slab model of the monoclinic HfO2 (-111) surface (P21/c, free-standing, 5 cation layers), at +1.5% biaxial strain, bare by r2SCAN+rVV10 (remark: not checked against measurements) -> effective coordination number (ECN) in cation layer 1 from the surface, top and bottom averaged 5.8, effective coordination number (ECN) in cation layer 2 from the surface, top and bottom averaged 6.7, effective coordination number (ECN) in cation layer 3 from the surface, top and bottom averaged 6.7
slab model of the monoclinic ZrO2 (110) surface (P21/c, free-standing, 8 cation layers), 2×1 cell, bare by r2SCAN+rVV10 (remark: not checked against measurements) -> effective coordination number (ECN) in cation layer 1 from the surface, top and bottom averaged 5.3, effective coordination number (ECN) in cation layer 2 from the surface, top and bottom averaged 6.5, effective coordination number (ECN) in cation layer 3 from the surface, top and bottom averaged 6.7, effective coordination number (ECN) in cation layer 4 from the surface, top and bottom averaged 6.7
freestanding (101)-oriented tetragonal Hf0.5Zr0.5O2 (P42/nmc) thin film with a thickness of 5 cation layers, indexed on a 3.6 × 3.6 × 5.2 Å cell, Hf and Zr in alternate planes, with 4 H2O taken up on each face per 45 Å² cell by r2SCAN+rVV10 (remark: not checked against measurements; it may have no barrier to the lower form; sensitive to the arrangement of H; only metastable) -> effective coordination number in cation layer 1, counted from the surface with the higher vacuum level 6.1, effective coordination number in cation layer 2, counted from the surface with the higher vacuum level 6.6, effective coordination number in cation layer 3, counted from the surface with the higher vacuum level 6.6, effective coordination number in cation layer 4, counted from the surface with the higher vacuum level 6.6, effective coordination number in cation layer 5, counted from the surface with the higher vacuum level 6.1
unsupported (01-12) slab of corundum-type α-Al2O3 (space group R-3c) containing 8 cation layers, indexed on a 4.8 × 4.8 × 13.0 Å cell, bare by r2SCAN+rVV10 (remark: not checked against measurements) -> effective coordination number (ECN) in cation layer 1 from the surface, top and bottom averaged 4.8, effective coordination number (ECN) in cation layer 2 from the surface, top and bottom averaged 5.8, effective coordination number (ECN) in cation layer 3 from the surface, top and bottom averaged 5.8, effective coordination number (ECN) in cation layer 4 from the surface, top and bottom averaged 5.8